Calculated properties

- WS₂ in P-6m2, no. 187: r²SCAN+rVV10 electron affinity (EA) of a single layer 3.97 eV, layer thickness between outermost atomic planes 3.13 Å, lattice strain on going from bulk to free-standing monolayer 0.0 %, bulk interlayer spacing 6.83 Å, minimum interlayer atom–atom distance 3.71 Å
- C7H7CoNO6 in C2/c: r²SCAN+rVV10 electron affinity (EA) of a single layer 2.74 eV, net magnetic moment of the monolayer 3 μB per formula unit, layer thickness between outermost atomic planes 4.65 Å, bulk interlayer spacing 3.47 Å, minimum interlayer atom–atom distance 1.74 Å